## Ag2HgSnTeS3 (space group Cm, no. 8)
r²SCAN+rVV10 results
rise of the highest Raman-active line for 1% of linear compression: 13.8 cm⁻¹